We ran DFT-HSE06 on Zn4Mg3Se3Te4 (R3m) and found that its calculated E$_{gap}$ is 1.49 eV.
When tetragonal Ti$_{3}$Ru$_{5}$Al$_{2}$ (P4/mmm, #123) is calculated with DFT-PBEsol, the calculated E$_{gap}$ is 0.00 eV.